With HSE, we obtain for trigonal Sb₃GaN₄ (P3m1, no. 156) (remark: doubtful: it includes the strain energy of another functional's geometry) a formation energy of 0.54 eV per atom. Calculations on tetragonal PtPdSi₄ (P4/mmm, no. 123) (pressure: 15 GPa) with OFR2 yield a near-Fermi-level density of states (DOS, window half-width ≈ 0.2 eV) of 0.203 states/eV per atom. With GGA-PBEsol, we obtain for rhombohedral Al₇P₅Sb₂ (R3m, no. 160) an average volume per atom of 22.7 Å³ per atom. With r2SCAN+SOC, we obtain for AlB3P2As2 (Cmm2) an average volume per atom of 14.9 Å³ per atom. Calculations on tetragonal PbMoSe₄ (I4₁/a, no. 88) with r²SCAN yield a minimum optical phonon frequency ω_min at the Γ point (imaginary modes negative) of 20.82 1/cm. With GGA-PBEsol, we obtain for orthorhombic TiRhPdCu (Pmmm, no. 47) a formation energy of -0.57 eV per atom. Calculations on trigonal BaSbBiO₆ (P312, no. 149) with r2SCAN0+SOC yield a calculated lowest direct bandgap of 4.700 eV. Calculations on tetragonal Zn₂Cu (P4/nmm, no. 129) (-3.6% equibiaxial strain in (001)) with HISS yield a near-Fermi-level density of states (DOS, window half-width ≈ 0.2 eV) of 0.181 states/eV per atom, an elastic strain energy of 5.773 meV/atom and an average in-plane stress (σxx + σyy)/2 (tensile > 0) of -1.545 GPa.